DFT results

LDA predicts that hexagonal manganese monosulfide (MnS) in #194 (remark: doubtful) has a density of states N(E) averaged over approximately EF ± 0.2 eV of 0.239 states/eV per atom.
PW91 predicts that tetragonal CuSnO₂ in #99 (-2% strain applied along the [100] axis) has a density of states N(E) averaged over approximately EF ± 0.2 eV of 0.405 states/eV per atom and a Fermi-surface average of vF of 3.544 10⁵ m/s.
PBEsol gives monoclinic ZrTi₃Mo₄Si₈ in #5 (-1.5% strain applied along the [100] axis) a length of lattice vector a of 5.823 Å, a length of lattice vector b of 10.34 Å, a unit cell dimension c of 8.441 Å, a calculated density of 5.873 g cm⁻³, a mean NN distance of 2.564 Å and a shortest Mo nearest-neighbour distance of 2.533 Å.
PBEsol predicts that hexagonal Ca₂SbH in #187 (pressure: 6 GPa) has a harmonic mean of the directional hole effective masses of 0.924 m_e.